According to rev-vdW-DF2, adsorbed CH3C(C)N on Mo(321) has a d(C_ads–Mo_surf), shortest of 2.14 Å, a d(N_ads–Mo_surf), shortest of 1.94 Å, a longest C-C bond length in the adsorbate of 1.50 Å, a length of the C–H bond in the adsorbed state of 1.10 Å and a length of the C–N bond in the adsorbed state of 1.37 Å.

According to vdW-DF2, Mo(CO)6 adsorbed on the clean β-Mo2N(001) surface (undissociated, 0.69 molecules/nm²) (remark: the surface is metastable, as it has a lower form; at best metastable, as a reacted form is lower in r2SCAN+rVV10) has a length of the shortest adsorbate-to-surface C-Mo bond of 2.15 Å.